{"compound": "alpha-quartz GeO2", "space_group": "P3121", "system": "Y on Ge's site, charge +2, spin 3/2, about C1 symmetry, nucleus: O with 1 Ge at 1.71 Å and 1 Y at 1.98 Å, 2.96 Å from the atom with the most spin", "method": "r2SCAN on HSE06 geometries", "remark": "a lower, rearranged state exists; a state with opposed spins is lower; the ground state is unsure; in a test radical the isotropic part was over 25% off the all-electron value", "isotropic ¹⁷O hyperfine coupling a [MHz]": -4.32, "axial ¹⁷O hyperfine coupling b (A∥ = a + 2b) [MHz]": -4.43}
{"compound": "hafnium zirconate", "space_group": "Pc", "system": "Y_Zr defect, polar orthorhombic phase, Hf and Zr in alternate (001) planes, charge +1, spin 1, about C1 symmetry, nucleus: O with 1 Zr at 2.13 Å, 1 Hf at 2.19 Å and 1 Y at 2.38 Å, with the most spin", "method": "r2SCAN on HSE06 geometries", "remark": "a lower, rearranged state exists; in a test radical the isotropic part was over 25% off the all-electron value", "isotropic ¹⁷O hyperfine coupling a [MHz]": -40.8, "axial ¹⁷O hyperfine coupling b (A∥ = a + 2b) [MHz]": -51.4}